First-principles data

Crystal  Symmetry  Case  Method  N(E) within ~0.4 eV of EF [states/eV per atom]
cubic Si₄Sn₃Ge  P4̄3m, cubic  neutral H interstitial (Hᵢ), 32-atom cell  GGA-PBEsol  0.157